Within PBEsol on r²SCAN+rVV10 geometries, an M-phase (P21/c) Hf0.5Zr0.5O2 (001) film with 6 layers of metal ions and vacuum on both sides (Hf and Zr in alternate planes, 2×1 cell, bare, doped with 1 Ge for Hf per 53 Å² cell, dopants in the middle layers) (remark: not checked against measurements) is found to have an E_sol (from rutile GeO2, releasing m-HfO2) of 0.553 eV per Ge.